First-principles data

| compound | case | functional | remark | ε(+1/0) − E_VBM, 4H-SiC [eV] | ε(0/-1) − E_VBM, 4H-SiC [eV] |
|---|---|---|---|---|---|
| Si vacancy near the interface of a SiO2 layer on 4H-SiC(1-100) | distance to interface 2: 5.6 Å, within 4H-SiC, site coordination: 4 C | TASK | one site in one model; a metastable level in HSE06; the defect moves or rebonds away from this site; the same calculation in HSE06 missed its lab check | 1.87 | 0.89 |